We ran PBEsol ΔSCF on r2SCAN+rVV10 geometries on a surface Ti atom (bonded to 5 O, and to O of the adsorbate; 1.5 Å below the adsorbate-free surface's top heavy atom) beside the adsorbed product of the step O-Ti(OMe)3* + H2O → O-Ti(OH)(OMe)2* + MeOH (earlier: Ti(OMe)4 monomer binds at O-H and loses OMe as MeOH) on hydroxylated anatase TiO$_2$(001) slab with 4.7 terminally bound OH per nm² of surface (coverage 0.78 per nm²) (remark: its lab check passed, but had no case like this; the real surface's full reconstruction is left out; the product may have lower forms; less sure for a transition metal in a compound) and found that its Ti 2p3/2 relative binding energy (substrate line set to zero) is -0.07 eV. When a surface Ti atom (bonded to 5 N, and to O of the adsorbate; 0.1 Å above the adsorbate-free surface's top heavy atom; one of 2 alike) beside intact adsorbed SO2 on bare TiN(100) (coverage 0.86 per nm²) is calculated with PBEsol ΔSCF on r2SCAN+rVV10 geometries (remark: its lab check passed, but had no case like this), the Ti 2p3/2 relative binding energy (substrate line set to zero) is 0.49 eV.